Within HSE06, BaCaNiF6 in P-31c is found to have an optical permittivity ε_opt of 2.08, a refractive index (RI) of 1.44, an optical birefringence of 0.012, a sub-bandgap reflectance of 0.033 and an electronic polarisability of 9.53 Å³ per formula unit.
SrCaNiF6 in P-31c was studied in HSE06, where its optical permittivity ε_opt equals 2.06, its refractive index (RI) equals 1.43, its optical birefringence equals 0.025, its sub-bandgap reflectance equals 0.032 and its electronic polarisability equals 8.56 Å³ per formula unit.